Simulation summary

At the GGA-PBEsol level, Nb_{Mo} in moly disilicide (I4/mmm, tetragonal) (remark: not checked against measurements) shows an E_f − E_f,min for Nb sites, Mo-rich limit bounded by zero native defect formation energy of 1.20 eV, an E_f − E_f,min for Nb sites, Si-rich limit bounded by zero native defect formation energy of 0.00 eV and an E_f − E_f,min for Nb sites at mid-range chemical potentials of 0.00 eV.
According to r2SCAN meta-GGA, off-center Nb on Co's site in CoSi2 (Fm-3m) (remark: not checked against measurements) has an E_f − E_f,min for Nb sites, Co-rich limit bounded by zero native defect formation energy of 1.81 eV, an E_f − E_f,min for Nb sites, Si-rich limit bounded by zero native defect formation energy of 0.87 eV and an E_f − E_f,min for Nb sites at mid-range chemical potentials of 1.34 eV.